DFT-r2SCAN predicts that Ge2 In1 Pd7 (space group I4/mmm) has a net spin moment of 0.00 Bohr magnetons per atom. r2SCAN+rVV10 gives double perovskite Sr2CaWO6 (space group P2_1/c) a net spin moment of 0.00 Bohr magnetons per atom. DFT-r2SCAN gives corundum-type indium oxide (space group R-3c) a net spin moment of 0.00 Bohr magnetons per atom. DFT-r2SCAN gives UPtGe (space group Pnma) a net spin moment of 0.00 Bohr magnetons per atom. DFT-r2SCAN gives Ba1 Ni1 O2 (space group Cmcm) a net spin moment of 0.00 Bohr magnetons per atom. DFT-HSE06 predicts that BaCd2O3 (space group Pmmn) has a net spin moment of 0.00 Bohr magnetons per atom. r2SCAN+rVV10 predicts that Si1 Y2 Zn5 (space group Cmcm) has a net spin moment of 0.00 Bohr magnetons per atom. DFT-r2SCAN gives Cr2 Fe1 Te4 (space group C2/m) a net spin moment of 1.40 Bohr magnetons per atom. HSE06+D3 predicts that Ga4 S1 Se3 (space group P6_3mc) has a net spin moment of 0.00 Bohr magnetons per atom. DFT-r2SCAN gives Cu2 Ga2 Sm1 (space group I4/mmm) (remark: 4f moments left out) a net spin moment of 0.00 Bohr magnetons per atom. r2SCAN+rVV10 predicts that H5BNCl (space group Cmc21) has a net spin moment of 0.00 Bohr magnetons per atom. r2SCAN+rVV10 gives Al2 Mn1 Si1 (space group P4_2/mnm) a net spin moment of 0.00 Bohr magnetons per atom.